First-principles data

monoclinic ZrO2 (P21/c), C on O's site next to Ti on Zr's site, in its lowest form at each charge | DD-r2SCAN (remark: its two charges lie on unlike sites or axes; not checked against measurements) | (2+/4+) charge transition level above the VBM 2.79 eV | pressure derivative of the (+4/+2) level position above the valence-band maximum -28 meV/GPa | pressure derivative of the (+4/+2) level depth below the conduction-band minimum 30 meV/GPa